β-MoGe2 in I4/mmm, Er substituting for Mo, 1 in 9
functional: r2SCAN meta-GGA
spin polarisation near the Fermi level: -17.48 %
net spin magnetic moment per cell: 3.208 μ_B
largest local spin magnetic moment μ<sub>spin</sub>: 3.041 μ_B

CaZn3RuO6 in R-3c
functional: DFT (PBEsol)
spin polarisation near the Fermi level: -75.43 %
largest local spin magnetic moment μ<sub>spin</sub>: 1.432 μ_B